When an O atom (of a hydroxyl; neighbours Ga at 1.86 Å (which has 4 O), Ga at 2.04 Å (5 O); H at 1.007 Å; 1.01 Å from the defect) at interstitial H (charge +1; as a hydroxyl; nearest metals Ga at 2.3 Å, Ga at 2.5 Å, Zn at 2.6 Å, Ga at 2.6 Å and Zn at 3.1 Å) in amorphous Ga-Zn-O with Ga:Zn = 5:1 is calculated with r2SCAN with a full core hole (remark: such values missed their lab check; a learned potential made the glass), the O K-edge XAS onset shift vs. the same atom in the defect-free structure is 1.72 eV and the O K-edge XAS centroid shift vs. the same atom in the defect-free structure is 1.29 eV.

We ran r2SCAN with half a core hole on an O atom (of a hydroxyl; neighbours In at 2.15 Å (which has 5 O), In at 2.19 Å (6 O); H at 0.972 Å; 0.97 Å from the defect) at interstitial H (charge +1; as a hydroxyl; nearest metals Zn at 2.6 Å, In at 2.6 Å, In at 2.7 Å, Ga at 3.4 Å and Ga at 3.4 Å) in amorphous InGaZnO4 (cooled at 270 K/ps) (remark: such values missed their lab check; a learned potential made the glass) and found that its O K-edge XAS onset shift vs. the same atom in the defect-free structure is 2.61 eV and its O K-edge XAS centroid shift vs. the same atom in the defect-free structure is 1.39 eV.

We ran LAK with a full core hole on r2SCAN geometries on an O atom (of a hydroxyl; neighbours Zn at 1.94 Å (which has 4 O), Zn at 2.03 Å (4 O), Zn at 2.26 Å (4 O); H at 0.983 Å; 0.98 Å from the defect) at interstitial H (charge +1; as a hydroxyl; nearest metals Zn at 2.2 Å, Zn at 2.4 Å, Zn at 2.4 Å, Zn at 2.7 Å and In at 2.7 Å) in amorphous In-Zn oxide (In:Zn = 1:5) (remark: such values missed their lab check; a learned potential made the glass; includes a lasting rearrangement of the glass) and found that its O K-edge XAS onset shift vs. the same atom in the defect-free structure is 1.58 eV and its O K-edge XAS centroid shift vs. the same atom in the defect-free structure is 0.90 eV.